Calculated properties

Formula  Space group  Case  Functional  Remark  Result
baddeleyite-type hafnium(IV) oxide  -  La$_{\mathrm{Hf}}$ center, total spin moment of 2 μB in the +1 charge state and 1 μB in the 0 charge state  HISS  the same atoms are lower as another defect; the host also self-traps holes; from an extrapolated curve; such barriers missed their lab check, and real ones can be far lower  classical hole-capture energy barrier from the crossing of the configuration-coordinate curves, initial charge 0 0.06 eV; hole capture barrier from Marcus theory (initial charge state 0) 0.07 eV
β-gallium sesquioxide  -  C$_{\mathrm{i}}$ center, total spin moment of 0 μB in the +2 charge state and 1 μB in the +1 charge state  HISS  one charge is never the lowest (negative U); from an extrapolated curve; such barriers missed their lab check, and real ones can be far lower  classical activation energy for electron capture at charge +2, from the CC diagram 0.05 eV; Marcus-theory energy barrier to electron capture, initial charge +2 0.05 eV
4H-carborundum  -  Nb$_{\mathrm{Si}}$ center, Si(k) site, total magnetization 1 μ_B (q = 0) and 2 μ_B (q = -1)  r2SCAN meta-GGA  such barriers missed their lab check, and real ones can be far lower  classical activation energy for electron capture at charge 0, from the CC diagram 0.01 eV; Marcus-theory energy barrier to electron capture, initial charge 0 0.01 eV
indium gallium zinc oxide  P2/m  Se$_{\mathrm{O}}$ center, with an ordered cation distribution, O site with local environment 2 Ga + 2 Zn, mean neighbour distance 2.03 Å, net spin moment 1 μB when the charge is +1 and 0 μB when it is 0, in a metastable geometry when it is 0  r2SCAN meta-GGA  one charge is never the lowest (negative U); such barriers missed their lab check, and real ones can be far lower  classical activation energy for electron capture at charge +1, from the CC diagram 0.15 eV; Marcus-theory energy barrier to electron capture, initial charge +1 0.20 eV; classical hole-capture energy barrier from the crossing of the configuration-coordinate curves, initial charge 0 0.00 eV; hole capture barrier from Marcus theory (initial charge state 0) 0.00 eV
β-trisilicon tetranitride  -  Se$_{\mathrm{N}}$ center, N site, CN = 3 (Si), d$_{avg}$ = 1.73 Å, M = 1 μB (q = 0), 0 μB (q = -1)  r2SCAN meta-GGA  one charge is never the lowest (negative U); from an extrapolated curve; such barriers missed their lab check, and real ones can be far lower  classical hole-capture energy barrier from the crossing of the configuration-coordinate curves, initial charge -1 0.90 eV
cubic indium monophosphide  F-43m  H$_{\mathrm{i}}$ center, spin state with total moment 1 μB for defect charge 0 and 0 μB for defect charge -1, metastable form of the defect at charge 0  r2SCAN meta-GGA  one charge is never the lowest (negative U); from an extrapolated curve; such barriers missed their lab check, and real ones can be far lower  classical activation energy for electron capture at charge 0, from the CC diagram 0.00 eV; Marcus-theory energy barrier to electron capture, initial charge 0 0.02 eV; classical hole-capture energy barrier from the crossing of the configuration-coordinate curves, initial charge -1 0.00 eV; hole capture barrier from Marcus theory (initial charge state -1) 0.02 eV
sinoite (disilicon dinitride oxide)  -  V$_{\mathrm{Si}}$ center, total spin moment of 1 μB in the +1 charge state and 0 μB in the 0 charge state  HISS  such barriers missed their lab check, and real ones can be far lower  classical hole-capture energy barrier from the crossing of the configuration-coordinate curves, initial charge 0 0.09 eV; hole capture barrier from Marcus theory (initial charge state 0) 0.06 eV
hexagonal lanthanum sesquioxide  P-3m1  Al$_{\mathrm{La}}$ center, total spin moment of 1 μB in the +1 charge state and 0 μB in the 0 charge state  HISS  such barriers missed their lab check, and real ones can be far lower  classical activation energy for electron capture at charge +1, from the CC diagram 2.45 eV; Marcus-theory energy barrier to electron capture, initial charge +1 2.39 eV
monoclinic zirconium(IV) oxide  -  S$_{\mathrm{O}}$ center, O site surrounded by 3 Zr atoms averaging 2.09 Å away, m$_{tot}$(q = +6) = 0 μB, m$_{tot}$(q = +5) = 1 μB, q = +6 not in its ground-state configuration  HISS  it has rearranged away from the named sites; one charge is never the lowest (negative U); an unsure charge correction; one vibration describes it poorly; the host also self-traps holes; such barriers missed their lab check, and real ones can be far lower  classical hole-capture energy barrier from the crossing of the configuration-coordinate curves, initial charge +5 0.37 eV; hole capture barrier from Marcus theory (initial charge state +5) 0.00 eV
wurtzite GaN  P63mc  P on N's site, net spin 1 μB at charge +1 and 0 μB at charge 0  HISS  such barriers missed their lab check, and real ones can be far lower  classical hole-capture energy barrier from the crossing of the configuration-coordinate curves, initial charge 0 0.01 eV; hole capture barrier from Marcus theory (initial charge state 0) 0.01 eV
diamond cubic Si  Fd-3m  Al on Si's site next to Au on Si's site, net spin 1 μB at charge -1 and 0 μB at charge -2  DD-r²SCAN  such barriers missed their lab check, and real ones can be far lower  classical activation energy for electron capture at charge -1, from the CC diagram 0.00 eV; Marcus-theory energy barrier to electron capture, initial charge -1 0.00 eV; hole capture barrier from Marcus theory (initial charge state -2) 1.48 eV
α-germanium  -  Au$_{\mathrm{Ge}}$ center, total spin moment of 0 μB in the +1 charge state and 1 μB in the 0 charge state  DD-r²SCAN  the spin is unsure; the carrier changes its orbital on the way; depends on the cell's size; such barriers missed their lab check, and real ones can be far lower  classical hole-capture energy barrier from the crossing of the configuration-coordinate curves, initial charge 0 0.06 eV; hole capture barrier from Marcus theory (initial charge state 0) 0.02 eV
sapphire (aluminum(III) oxide)  -  Rh$_{\mathrm{i}}$ center, total spin moment of 1 μB in the 0 charge state and 0 μB in the -1 charge state  r2SCAN meta-GGA  one vibration describes it poorly; such barriers missed their lab check, and real ones can be far lower  classical activation energy for electron capture at charge 0, from the CC diagram 0.05 eV; Marcus-theory energy barrier to electron capture, initial charge 0 0.01 eV; hole capture barrier from Marcus theory (initial charge state -1) 1.24 eV
zinc-blende SiGe  F-43m  vacancy of Si next to interstitial F, an ordered alloy, net spin 2 μB at charge -1 and 1 μB at charge -2  HISS  the same atoms are lower as another defect; the spin is unsure; such barriers missed their lab check, and real ones can be far lower  classical activation energy for electron capture at charge -1, from the CC diagram 0.04 eV; Marcus-theory energy barrier to electron capture, initial charge -1 0.03 eV; hole capture barrier from Marcus theory (initial charge state -2) 1.40 eV
α-quartz silicon(IV) oxide  P3$_2$21  Au$_{\mathrm{i}}$ center, spin state with total moment 1 μB for defect charge 0 and 0 μB for defect charge -1, metastable form of the defect at charge -1  HSE06 hybrid DFT  one charge is never the lowest (negative U); such barriers missed their lab check, and real ones can be far lower  classical activation energy for electron capture at charge 0, from the CC diagram 0.44 eV; Marcus-theory energy barrier to electron capture, initial charge 0 0.51 eV
B4 zinc monoxide  -  H$_{\mathrm{i}}$–V$_{\mathrm{O}}$ complex, spin state with total moment 0 μB for defect charge +3 and 1 μB for defect charge +2, metastable form of the defect at charge +2  HSE06 hybrid DFT  one charge is never the lowest (negative U); the pair isn't bound at some charges; such barriers missed their lab check, and real ones can be far lower  classical hole-capture energy barrier from the crossing of the configuration-coordinate curves, initial charge +2 0.08 eV
cubic gallium monoarsenide  -  V$_{\mathrm{Ga}}$ center, total spin moment of 2 μB in the -1 charge state and 1 μB in the -2 charge state  HSE06 hybrid DFT  from an extrapolated curve; such barriers missed their lab check, and real ones can be far lower  classical activation energy for electron capture at charge -1, from the CC diagram 0.52 eV; Marcus-theory energy barrier to electron capture, initial charge -1 0.79 eV; classical hole-capture energy barrier from the crossing of the configuration-coordinate curves, initial charge -2 0.33 eV; hole capture barrier from Marcus theory (initial charge state -2) 0.19 eV